Calculations on the (001) face of CaLaTi₂O₆ (calcium lanthanum titanium oxide) (Pmn2₁, orthorhombic) (top layer 2 O, then O) with r2SCAN meta-GGA yield an electron work function of 2.7 eV.
With r2SCAN+rVV10, we obtain for the (0001) surface of Y5Sb3 (P63/mcm) (ending in 2 Y over Y3Sb3) an electron work function of 3.0 eV.
With r2SCAN meta-GGA, we obtain for the (112) face of BaAu₂Sn₂ intermetallic (P4/nmm, tetragonal) (top layer AuSn, then Ba₂Au₂Sn₂) an electron work function of 3.7 eV.
Calculations on the (0001) face of Zr₆CuTe₂ (zirconium copper telluride) (P-62m, hexagonal) (top layer Zr₃Te₂, then Zr₃Cu) with r2SCAN meta-GGA yield an electron work function of 3.4 eV.
Calculations on the (100) face of La₂MgZn₄Ga₃ intermetallic (P-4m2, tetragonal) (top layer LaMgZn₂Ga, then LaZn₂Ga₂) with r2SCAN meta-GGA yield an electron work function of 3.8 eV.
Calculations on the (001) surface of YCoSn (Pnma) (ending in Y over Sn) with r2SCAN meta-GGA yield an electron work function of 2.3 eV.
Calculations on the (001) face of YIrSi₂ (yttrium iridium silicide) (Immm, orthorhombic) (top layer YSi₂, then 2 Ir) with r2SCAN meta-GGA yield an electron work function of 3.5 eV.
Calculations on the (001) face of Ti₄TaC₄ (titanium tantalum carbide) (I4/m, tetragonal) (top layer Ti₄TaC₄, then Ti₄TaC₄) with r2SCAN meta-GGA yield an electron work function of 3.9 eV.
Calculations on the (01-15) face of SrSn₂As₂ (strontium tin arsenide) (R-3m, rhombohedral) (top layer SnAs, then Sr) with r2SCAN+rVV10 yield an electron work function of 3.4 eV.
With r2SCAN meta-GGA, we obtain for the (101) face of Cu₃MnS₄ (copper manganese sulfide) (I-42m, tetragonal) (top layer half a plane of Cu, then S, Cu, S and Mn) an electron work function of 5.8 eV.
With r2SCAN meta-GGA, we obtain for the (101) face of Ag₃Sn intermetallic (I4/mmm, tetragonal) (top layer Ag, then Ag and Sn) an electron work function of 4.0 eV.
Calculations on T′-La₂O₄Pd (101) (I4/mmm, tetragonal) (top layer O, then La) with r2SCAN meta-GGA yield an electron work function of 4.2 eV.
Calculations on the (010) face of Pt₃Cd intermetallic (Cmmm, orthorhombic) (top layer 2 Pt, then PtCd) with r2SCAN meta-GGA yield an electron work function of 5.5 eV.
With r2SCAN+rVV10, we obtain for the (001) face of SrMnSb₂ (strontium manganese antimonide) (P4/nmm, tetragonal) (top layer half a plane of Sb, then Sr) an electron work function of 4.7 eV.
With r2SCAN meta-GGA, we obtain for the (001) face of LaPd₂O₄ (lanthanum palladium oxide) (I4₁/a, tetragonal) (top layer half a plane of O, then 2 Pd) an electron work function of 5.7 eV.
With r2SCAN meta-GGA, we obtain for the (110) face of VAu₅ intermetallic (Cmmm, orthorhombic) (top layer Au, then Au and Au) an electron work function of 4.7 eV.
Calculations on the (10-11) face of Nb₂Mn₃Ni intermetallic (P6₃/mmc, hexagonal) (top layer half a plane of Nb, then 2 Mn) with r2SCAN meta-GGA yield an electron work function of 4.2 eV.
With r2SCAN meta-GGA, we obtain for the (110) face of Mg₃MnNi₂ intermetallic (Fd-3m, cubic) (top layer half a plane of Ni, then Mg₂MnNi₂) an electron work function of 3.9 eV.
Calculations on the (101) face of TaGa₃ intermetallic (I4/mmm, tetragonal) (top layer half a plane of Ga, then Ga and Ta) with r2SCAN meta-GGA yield an electron work function of 4.3 eV.
With r2SCAN meta-GGA, we obtain for the (11-21) face of Mg₃RuPd₂Sn₃ intermetallic (P-62m, hexagonal) (top layer 2 Pd, then 2 Mg) an electron work function of 4.0 eV.
Calculations on the (10-11) face of Zr₃Al₄C₆ (zirconium aluminum carbide) (R-3m, rhombohedral) (top layer C, then Zr and Al) with r2SCAN meta-GGA yield an electron work function of 4.7 eV.
With r2SCAN meta-GGA, we obtain for hexagonal OZr (11-20) (top layer 2 O, then O) an electron work function of 3.5 eV.
Calculations on the (111) surface of Zr3Zn3C (Fd-3m) (ending in Zn over 3 Zr) with r2SCAN meta-GGA yield an electron work function of 3.6 eV.
With r2SCAN meta-GGA, we obtain for the (100) face of SrPd₂Al₉ intermetallic (I4₁/amd, tetragonal) (top layer SrPdAl, then 2 Al) an electron work function of 3.2 eV.
Calculations on the (001) face of YScAl₂ intermetallic (P4/mmm, tetragonal) (top layer Y, then Al) with r2SCAN meta-GGA yield an electron work function of 3.5 eV.
Calculations on Heusler InMnNi₂ (110) (top layer InMnNi2, then InMnNi2) with r2SCAN meta-GGA yield an electron work function of 4.5 eV.
With r2SCAN meta-GGA, we obtain for cubic Laves phase HfZn₂ (100) (top layer 2 Zn, then Hf) an electron work function of 4.3 eV.
With r2SCAN meta-GGA, we obtain for the (001) face of Ti₃Ga₂Al intermetallic (Cmmm, orthorhombic) (top layer 3 Ti, then Ga₂Al) an electron work function of 4.6 eV.
With r2SCAN meta-GGA, we obtain for L12 Ni₃Pd (100) (top layer NiPd, then 2 Ni) an electron work function of 4.9 eV.
With r2SCAN meta-GGA, we obtain for the (001) surface of Fe3Co (Immm) (ending in FeCo over 2 Fe) an electron work function of 4.9 eV.
With r2SCAN meta-GGA, we obtain for the (110) face of La₃Ga₂Sn₃ intermetallic (Cmcm, orthorhombic) (top layer Sn, then La) an electron work function of 3.7 eV.
Calculations on the (100) face of Mn₅Sn₇ intermetallic (I4mm, tetragonal) (top layer 2 Sn, then Mn) with r2SCAN meta-GGA yield an electron work function of 4.3 eV.